Crystal; System; Method; Remark; Initial-state ΔBE(O 1s) vs. the O mean in the defect-free film [eV]; Initial-state chemical shift of the O 1s XPS binding energy from the same atom's defect-free value [eV]
In-Ga-Zn oxide (amorphous, 2:1:2 metal atomic ratio); "O atom (of a hydroxyl; neighbours Zn at 1.97 Å (which has 4 O), In at 2.10 Å (5 O); H at 0.974 Å; 0.97 Å from the defect) at an O vacancy holding two H (charge +2; as one H on metal and a hydroxyl; the missing O was bonded to 3 In and 1 Zn; nearest metals Zn at 1.9 Å, In at 2.1 Å, In at 2.2 Å, Ga at 3.7 Å and In at 3.8 Å)"; r²SCAN; "not checked against measurements; a learned potential made the glass; without the cell's charged background, about 0.2 eV higher per unit of positive charge; with the core hole its sign may differ"; 1.02; 1.19
amorphous oxide of In and Ga in the atomic ratio 2:1; "O atom (bonded to 1 In and 2 Ga; 3.05 Å from the defect) at interstitial H (charge -1; as a hydroxyl; nearest metals Ga at 2.5 Å, In at 2.7 Å, In at 2.8 Å, In at 3.0 Å and In at 3.1 Å)"; r²SCAN; "not checked against measurements; a learned potential made the glass; it may ionize in a larger cell; metals trap two of the electrons, and in HSE06 such forms are almost never as stable as charge +1; includes a lasting rearrangement of the glass; without the cell's charged background, about 0.2 eV higher per unit of positive charge; with the core hole its sign may differ"; -0.15; -0.41
amorphous Ga-Zn oxide (Ga:Zn = 1:1); "O atom (bonded to 2 Ga and 1 Zn; 2.04 Å from the defect) at an O vacancy (charge +2; the missing O was bonded to 2 Ga and 2 Zn; nearest metals Ga at 1.9 Å, Zn at 2.2 Å, Zn at 2.3 Å, Ga at 3.3 Å and Zn at 3.6 Å)"; r²SCAN; "not checked against measurements; a learned potential made the glass; includes a lasting rearrangement of the glass; without the cell's charged background, about 0.2 eV higher per unit of positive charge; with the core hole its sign may differ"; 0.49; 0.68
amorphous Ga-Zn oxide (Ga:Zn = 2:1); "O atom (bonded to 2 Ga and 1 Zn; 3.26 Å from the defect) at an O vacancy with one H 3.4 Å away (charge +1; as H on metal; the missing O was bonded to 2 Ga and 1 Zn; the metals nearest to the vacant site are Ga at 1.7 Å, Ga at 2.0 Å, Zn at 2.1 Å, Ga at 3.3 Å and Zn at 3.4 Å)"; r²SCAN; "not checked against measurements; a learned potential made the glass; without the cell's charged background, about 0.2 eV higher per unit of positive charge; with the core hole its sign may differ"; 0.09; -0.01
amorphous oxide of In and Ga in the atomic ratio 1:2; "O atom (bonded to 2 In and 2 Ga; 3.08 Å from the defect) at interstitial H (charge -1; as H on metal; nearest metals In at 1.7 Å, In at 2.3 Å, Ga at 3.0 Å, In at 3.1 Å and Ga at 3.1 Å)"; r²SCAN; "not checked against measurements; a learned potential made the glass; usually not the lowest form at this charge; without the cell's charged background, about 0.2 eV higher per unit of positive charge; with the core hole its sign may differ"; 0.28; 0.24
amorphous In-Ga-Zn oxide (In:Ga:Zn = 1:4:1); "O atom (bonded to 3 Ga; 3.39 Å from the defect) at interstitial H (charge -1; as a hydroxyl; nearest metals Ga at 2.4 Å, Zn at 2.4 Å, Ga at 2.5 Å, Ga at 2.5 Å and In at 2.8 Å)"; r²SCAN; "not checked against measurements; a learned potential made the glass; metals trap two of the electrons, and in HSE06 such forms are almost never as stable as charge +1; without the cell's charged background, about 0.2 eV higher per unit of positive charge; with the core hole its sign may differ"; 0.22; -0.07
In-Ga-Zn oxide (amorphous, 10:1:1 metal atomic ratio); "O atom (bonded to 3 In and 1 Ga; to 2 In and 1 Ga without the defect; 2.65 Å from the defect) at interstitial H (charge -1; as a hydroxyl; nearest metals Ga at 2.4 Å, In at 2.6 Å, In at 2.7 Å, In at 2.7 Å and In at 3.2 Å)"; r²SCAN; "not checked against measurements; a learned potential made the glass; metals trap two of the electrons, and in HSE06 such forms are almost never as stable as charge +1; includes a lasting rearrangement of the glass; without the cell's charged background, about 0.2 eV higher per unit of positive charge; with the core hole its sign may differ"; 0.20; 0.09
amorphous oxide of In and Ga in the atomic ratio 1:5; "O atom (bonded to 3 Ga; 3.36 Å from the defect) at an O vacancy (charge 0; the missing O was bonded to 1 In and 2 Ga; nearest metals In at 1.8 Å, Ga at 1.8 Å, Ga at 3.0 Å, Ga at 3.1 Å and Ga at 3.5 Å)"; r²SCAN; "not checked against measurements; a learned potential made the glass; with the core hole its sign may differ"; 0.00; -0.46
In-Ga-Zn oxide (amorphous, 2:3:1 metal atomic ratio); "O atom (bonded to 4 In; 3.74 Å from the defect) at interstitial H (charge -1; as H on metal; nearest metals In at 1.8 Å, Zn at 1.9 Å, Ga at 2.3 Å, In at 2.6 Å and In at 3.5 Å)"; r²SCAN; "not checked against measurements; a learned potential made the glass; usually not the lowest form at this charge; includes a lasting rearrangement of the glass; without the cell's charged background, about 0.2 eV higher per unit of positive charge; with the core hole its sign may differ"; 0.11; -0.11
In-Ga-Zn oxide (amorphous, 4:2:3 metal atomic ratio); "O atom (bonded to 4 In; 3.93 Å from the defect) at an O vacancy (charge 0; the missing O was bonded to 1 In, 1 Ga and 2 Zn; nearest metals Ga at 1.5 Å, Zn at 1.7 Å, Zn at 2.1 Å, In at 2.4 Å and Zn at 3.4 Å)"; r²SCAN; "not checked against measurements; a learned potential made the glass; with the core hole its sign may differ"; -0.36; 0.11
amorphous InGaZnO4 (a-InGaZnO4); "O atom (bonded to 2 In and 1 Ga; 3.94 Å from the defect) at interstitial H (charge +1; as a hydroxyl; nearest metals Ga at 2.3 Å, In at 2.5 Å, Zn at 2.5 Å, In at 2.8 Å and In at 3.4 Å)"; r²SCAN; "not checked against measurements; a learned potential made the glass; includes a lasting rearrangement of the glass; without the cell's charged background, about 0.2 eV higher per unit of positive charge; with the core hole its sign may differ"; -0.12; 0.04
amorphous oxide of Ga and Zn in the atomic ratio 1:2; "O atom (bonded to 2 Ga and 1 Zn; 3.54 Å from the defect) at interstitial H (charge -1; as a hydroxyl; nearest metals Zn at 2.4 Å, Zn at 2.4 Å, Zn at 2.7 Å, Zn at 2.9 Å and Ga at 3.3 Å)"; r²SCAN; "not checked against measurements; a learned potential made the glass; metals trap two of the electrons, and in HSE06 such forms are almost never as stable as charge +1; includes a lasting rearrangement of the glass; without the cell's charged background, about 0.2 eV higher per unit of positive charge; with the core hole its sign may differ"; 0.11; 0.15
amorphous In-Zn oxide (In:Zn = 5:1); "O atom (bonded to 4 In; 2.84 Å from the defect) at interstitial H (charge +1; as a hydroxyl; nearest metals In at 2.6 Å, In at 2.6 Å, In at 2.6 Å, In at 2.8 Å and In at 3.4 Å)"; r²SCAN; "not checked against measurements; a learned potential made the glass; without the cell's charged background, about 0.2 eV higher per unit of positive charge; with the core hole its sign may differ"; -0.04; -0.06
amorphous oxide of In and Zn in the atomic ratio 2:1; "O atom (of a hydroxyl; neighbours In at 2.20 Å (which has 5 O), In at 2.32 Å (6 O), In at 2.41 Å (6 O); H at 1.027 Å; 1.03 Å from the defect) at an O vacancy holding two H (charge +2; as one H on metal and a hydroxyl; the missing O was bonded to 2 In and 2 Zn; nearest metals Zn at 2.2 Å, In at 2.2 Å, Zn at 2.3 Å, In at 2.6 Å and In at 2.9 Å)"; r²SCAN; "not checked against measurements; a learned potential made the glass; includes a lasting rearrangement of the glass; without the cell's charged background, about 0.2 eV higher per unit of positive charge; with the core hole its sign may differ"; 0.67; 0.64
amorphous Ga2O3 (a-Ga2O3); "O atom (bonded to 3 Ga; 1.85 Å from the defect) at an O vacancy (charge +2; the missing O was bonded to 3 Ga; nearest metals Ga at 1.6 Å, Ga at 2.5 Å, Ga at 2.7 Å, Ga at 3.2 Å and Ga at 3.3 Å)"; r²SCAN; "not checked against measurements; a learned potential made the glass; without the cell's charged background, about 0.2 eV higher per unit of positive charge; with the core hole its sign may differ"; 0.80; 0.67
amorphous oxide of In and Zn in the atomic ratio 1:2; "O atom (bonded to 1 In and 2 Zn; 3.93 Å from the defect) at interstitial H (charge -1; as a hydroxyl; nearest metals Zn at 2.4 Å, Zn at 2.5 Å, In at 2.9 Å, Zn at 3.0 Å and In at 3.1 Å)"; r²SCAN; "not checked against measurements; a learned potential made the glass; it may ionize in a larger cell; metals trap two of the electrons, and in HSE06 such forms are almost never as stable as charge +1; includes a lasting rearrangement of the glass; without the cell's charged background, about 0.2 eV higher per unit of positive charge; with the core hole its sign may differ"; -0.32; -0.01